AgInSn [Fmmm] by DFT (r2SCAN) -> spectral width of the hyperbolic region 0.00 eV, chroma 2, CIE L* 91, a* 0.00, b* value 2, minimum plasma energy over polarizations 6.95 eV